DFT results

Within optB88-vdW//rev-vdW-DF2, the step in which adsorbed CH2CO and adsorbed O react to give adsorbed CHCO and adsorbed OH on Ru(10-11) (remark: not checked against measurements) is found to have a ΔE_r (each adsorbed species calculated separately) of 0.48 eV.

Within RPBE//rev-vdW-DF2, the reaction BHBr2* → BHBr* + Br* on Mo(321) (remark: not checked against measurements) is found to have a ΔE_r (each adsorbed species calculated separately) of -1.05 eV.